Computed values

Within rev-vdW-DF2//r2SCAN+rVV10, the reaction Al(OH)2* + F* + H2O(g) → Al(OH)3* + HF(g) at the added Al atom (originally bonded to 5 F) on α-AlF3(01-12) with one added AlF3 unit (1.92 nm² cell) (remark: not checked against measurements; a state is an ion pair, not a neutral adsorbed molecule) is found to have a reaction energy ΔE for taking up the ligand of 0.01 eV.
The reaction Zr(tfac)2* + Htfac(g) → Zr(tfac)3* + H* (on O) (tfac = trifluoroacetylacetonate) at a top Zr atom (originally bonded to 6 O) on clean monoclinic ZrO₂(1̄11) surface (surface area of 1.33 nm² per cell) was studied in RPBE//r2SCAN+rVV10 (remark: not checked against measurements; a state may be metastable; crowded by its periodic images; the last uptake includes an O atom's return to its site), where its reaction energy ΔE for taking up the ligand equals 0.98 eV.
The reaction Ga(OCH3)* + F* + Si(CH3)3(OCH3)(g) → Ga(OCH3)2* + SiF(CH3)3(g) at the added Ga atom (originally bonded to 6 F) on GaF₃ (011̄2) with one GaF₃ unit added (surface area of 2.01 nm² per cell) was studied in r2SCAN+rVV10 (remark: not checked against measurements; a state may be metastable), where its reaction energy ΔE for taking up the ligand equals -0.73 eV.
The reaction Ti(tfac)3* + Htfac(g) → Ti(tfac)4* + H* (on O) (tfac = trifluoroacetylacetonate) at a top Ti atom (originally bonded to 5 O) on adsorbate-free rutile-type TiO₂(110) (surface area of 1.15 nm² per cell) was studied in rev-vdW-DF2//r2SCAN+rVV10 (remark: not checked against measurements; a state may be metastable; crowded by its periodic images; sensitive to the slab's thickness), where its reaction energy ΔE for taking up the ligand equals -0.69 eV.
The reaction Al(NH2)* + F* + NH3(g) → Al(NH2)2* + HF(g) at a top Al atom (originally bonded to 3 O and 3 F) on fluorinated (0001)-oriented alpha-phase Al₂O₃, fluorine areal density 15.3×10¹⁴ cm⁻² (surface area of 1.37 nm² per cell) was studied in r2SCAN+rVV10 (remark: not checked against measurements; a state may be metastable), where its reaction energy ΔE for taking up the ligand equals 0.97 eV.